Simulation summary

crystal  symmetry  theory  G$_{Hill}$ [GPa]  Young's modulus (Voigt–Reuss–Hill average) [GPa]  elastic modulus C$_{11}$ [GPa]  elastic modulus C$_{12}$ [GPa]  elastic modulus C$_{13}$ [GPa]  elastic modulus C$_{33}$ [GPa]
Ca2ScTaO6  P4/mmm  SevenNet-0 (machine-learned potential)  78.95  201.2  239.0  121.4  75.35  317.2